Calculated properties

[r²SCAN] trigonal Y₂In₃N₅ (P3m1): formation energy from the elements = -0.8 eV/atom
[HSE06] tetragonal ZnGa₂Se₄ (P4̄2c): net spin moment = 0.0 μB per atom
[r2SCAN+U+rVV10] triclinic CrVF₈ (P1̄): maximum on-site magnetic moment = 2.37 μB, net magnetization = 0.00 T, energy change from FM to the most stable non-FM ordering = -3 meV per magnetic atom
[r²SCAN] GaSi3N5 (P21): density = 3.88 g/cc, energy relative to competing phases = 141 meV atom⁻¹, cohesive energy E_c = 5.53 eV/atom
[r2SCAN+U+rVV10] monoclinic Zn₂VO(AsO₄)₂ (Cc): formation energy from the elements = -1.7 eV/atom
[r²SCAN] tetragonal LiCaCuGeSe₄(101) surface (I4̄): surface formation energy = 0.4 J/m2
[r²SCAN] monoclinic NiPd₆InTe (C2/m) (remark: the magnetic order is undecided): net spin moment = 0.0 μB per atom
[r²SCAN] rhombohedral NiTh₅N₄(011̄5) surface (R3m), no spin (remark: perhaps lowered by a distortion): surface formation energy = 1.1 J/m2